First-principles data

Within r2SCAN, from the optical spectrum, Au2 Si2 Sm1 (space group I4/mmm) (wavelength: 450, thickness: 10) is found to have a Drude plasma energy ħω_p of 5.15 eV.
Within r2SCAN, intrinsic part, bands filled at 300 K, monoclinic Ca$_3$YPd$_4$ (space group Pm, No. 6) is found to have a r2SCAN SHC of 59 ħ/e S/cm.
Within r2SCAN, hexagonal Ba$_3$Cr$_2$MoO$_9$ (space group P6$_3$/mmc, No. 194) is found to have a net magnetic moment μ of 0.00 μB/atom.
Within r2SCAN, orthorhombic Er$_3$Pt$_2$Si$_3$ (space group Cmcm, No. 63) is found to have a volume per atom of 19.0 Å3/atom.
The (110) surface of Ru2MnAl (space group Fm-3m) was studied in r2SCAN, where its γ$_{surf}$ equals 2.64 J/m².
monoclinic CaGa$_4$O$_7$ (space group C2/c, No. 15) (temperature: 300, mass of: Ca, mass: 137.3) was studied in Boltzmann equation in r2SCAN, with Ca's mass set to 137.3, where its κ$_l$,avg (300 K, BTE, r2SCAN, mass of one element modified) equals 5.99 W/(m K), its largest principal value of the r2SCAN BTE lattice thermal conductivity tensor at 300 K with the mass of one element artificially altered equals 7.67 W/(m K), its lattice thermal conductivity along the least conductive direction at 300 K (BTE, r2SCAN, one element's atomic mass modified) equals 5.00 W/(m K), its lattice thermal conductivity anisotropy κ$_{max}$/κ$_{min}$ at 300 K with one element's mass changed (BTE, r2SCAN) equals 1.53, its orientationally averaged lattice thermal conductivity κ$_l$ at 300 K with monoisotopic elements and mass substitution on one species (Peierls–Boltzmann equation, r2SCAN) equals 6.03 W/(m K) and its mean relative phonon linewidth at 300 K (BTE, r2SCAN, one element's mass changed) equals 1.30 %.
Within HSE06, tetragonal NaInSnSe$_4$ (space group I$\bar{4}$, No. 82) is found to have a volume per atom of 32.6 Å3/atom.
A (103) slab of orthorhombic LiNd$_2$S$_3$ (space group Immm, No. 71) was studied in r2SCAN, where its WF equals 2.62 eV.